Computed values

Si on S's site in free-standing monolayer 1T-HfS2; r2SCAN+rVV10 (remark: a further charge may be stable); most stable charge state for E_F at midgap: 2 e
a vacancy of Mo in free-standing monolayer 2H-MoS2; rev-vdW-DF2; most stable charge state for E_F at midgap: 0.00 e
vacancy of S in free-standing monolayer PdS2 (pentagonal); HSE; most stable charge state for E_F at midgap: 0.00 e; maximum stable charge state: 0.00 e; lower end of the range of stable charges: -1 e
interstitial Al inside the layer in free-standing monolayer 2H-WSe2; HSE; most stable charge state for E_F at midgap: 0.00 e; maximum stable charge state: 1 e; lower end of the range of stable charges: -1 e
Pb substituting for Sn in free-standing monolayer 1T-SnS2; r2SCAN+rVV10; most stable charge state for E_F at midgap: 0.00 e
interstitial S inside the layer in free-standing monolayer WS2 (2H) under 2% biaxial tension; HSE; most stable charge state for E_F at midgap: 0.00 e; maximum stable charge state: 1 e; lower end of the range of stable charges: 0.00 e
Sb_Ge substitutional impurity in free-standing monolayer GeS with a puckered honeycomb lattice; rev-vdW-DF2; most stable charge state for E_F at midgap: 1 e
V_N–C_B pair in isolated 1L h-BN; dielectric-dependent range-separated hybrid r2SCAN; most stable charge state for E_F at midgap: 0.00 e; maximum stable charge state: 2 e; lower end of the range of stable charges: -2 e